Calculated properties

1. an O vacancy with added 2 F near the interface of monoclinic HfO2(001) on amorphous SiO2, 0.6 Å into the amorphous SiO2 from interface 1: r²SCAN (remark: one site in one model; not checked against measurements) binding energy (positive if bound) relative to 2 separate atoms of interstitial F 4.7 Å into the amorphous SiO2 (Fermi level at the VBM of monoclinic HfO2) 4.48 eV, binding energy (positive if bound) relative to 2 separate atoms of interstitial F 4.7 Å into the amorphous SiO2 (Fermi level at mid-gap of monoclinic HfO2) 4.03 eV, binding energy (positive if bound) relative to 2 separate atoms of interstitial F 4.7 Å into the amorphous SiO2 (Fermi level at the CBM of monoclinic HfO2) 1.66 eV